Compound	Space group	Case	Functional	Remark	Result
PtVMoSe$_6$ (platinum vanadium molybdenum selenide)	-	neutral selenium vacancy ($\mathrm{Vac_{Se}}$) (next to 2 Mo and 1 Pt) in a sheet, 27-atom supercell	MS-PBEl	doubtful	WF 5.21 eV
Nb$_4$Ir$_5$Zn intermetallic	P4/mmm	(101) facet, t$_{film}$ = 8.5 Å	DFT-PBEsol	-	DOS within ~0.2 eV of E$_F$ 0.975 states/eV per atom
TiVO4	P21/m	-	SevenNet-l3i5 (machine-learned potential)	-	lowest zone-center optical phonon frequency (negative if imaginary) 27.22 cm⁻¹
Cl4 Mo1 O1 Tl1	C2	two-dimensional (2D) nanosheet, 2L	DFT-HSE06	-	valence band maximum below the vacuum level 7.14 eV
MgCo$_2$B$_2$ (magnesium cobalt boride)	I4/mmm	(100) facet, t$_{film}$ = 6.9 Å	DFT-PBEsol	-	WF 4.52 eV
Ge1 Sc4 Se3	I4/mmm	neutral selenium vacancy ($\mathrm{V_{Se}}$) (site 1 of 2), 32-atom supercell	DFT-r2SCAN	-	DOS within ~0.4 eV of E$_F$ 0.420 states/eV per atom
Be$_3$ZnO$_4$ (beryllium zinc oxide)	I$\bar{4}$2m	-	DFT-r2SCAN	-	calculated largest spacing between adjacent energy levels near the Fermi level 5.159 eV; calculated HOMO-LUMO energy gap ΔE$_{HL}$ 5.159 eV
Mg$_9$In$_2$Sn intermetallic	P4/mmm	neutral nitrogen at an interstitial site ($\mathrm{N_{i}}$), relative to the pure elements, supercell of 24 atoms	DFT-PBEsol	doubtful	E$_{form}$ -1.73 eV
BaPdAs	P-6m2	(11-20) surface, 10.8 Å film	rev-vdW-DF2	-	surface energy 0.91 J/m2
MgPtAgGa intermetallic	F$\bar{4}$3m	(110) facet, t$_{film}$ = 11.1 Å	DFT-PBEsol	-	surface energy 1.00 J/m2
C$_2$N$_2$H$_5$Cl	Cmc2$_1$	two-dimensional (2D) nanosheet, layer count 1	TASK	doubtful	conduction band minimum below the vacuum level 1.78 eV
Ti$_2$Ni intermetallic	I4/mmm	(100) facet, t$_{film}$ = 13.4 Å	DFT-r2SCAN	-	DOS within ~0.2 eV of E$_F$ 0.876 states/eV per atom